{"compound": "P21/c ZrO2 with 6.25% of the cations replaced by Ge and 6.25% by Ti", "system": "stress-free, one quasi-random Zr28Ge2Ti2O64 cell", "method": "LDA", "remark": "not checked against measurements; the polar phase is strongly distorted", "energy referenced to the polar Pca21 structure [meV per formula unit]": -32.3}
{"compound": "antipolar orthorhombic Pbca ZrO2 with cation fractions of 6.25% germanium and 6.25% tin", "system": "stress-free, one quasi-random Zr28Ge2Sn2O64 cell", "method": "HSE06 on r²SCAN+rVV10 geometries", "remark": "not checked against measurements", "energy referenced to the polar Pca21 structure [meV per formula unit]": 40.3}
{"compound": "monoclinic P21/c ZrO2 with 1.56% anion-site C doping and 1.56% of O sites vacant for charge compensation", "system": "stress-free, Zr32CO62 cell", "method": "HSE06 on r²SCAN+rVV10 geometries", "remark": "not checked against measurements", "energy referenced to the polar Pca21 structure [meV per formula unit]": -73.0}
{"compound": "Y/W co-doped orthorhombic Pbcn Hf0.5Zr0.5O2 with 6.25% Y and 3.12% W on the cation sites", "system": "stress-free, one quasi-random Zr15Hf14Y2WO64 cell", "method": "r²SCAN+rVV10", "remark": "not checked against measurements", "energy referenced to the polar Pca21 structure [meV per formula unit]": 82.2}